InAs (F-43m) with 6.25% of the In atoms replaced by Ca (1.1×10²¹ cm⁻³), periodic dopant array, charge state q = 0, cell fixed to the undoped r2SCAN+rVV10 lattice, no SOC | r2SCAN (remark: not checked against measurements) | ΔE_VBM (doped minus undoped, host cores aligned): 0.013 eV | fraction of spectral weight preserved at the valence band edge: 95 % | VBM weight on Ca: 3.0 % | shift of the conduction band minimum on doping, referenced to the host atomic cores: 0.267 eV | retained spectral weight at the conduction band minimum (CBM): 86 % | percentage contribution of calcium to the conduction band minimum (CBM): 0.5 %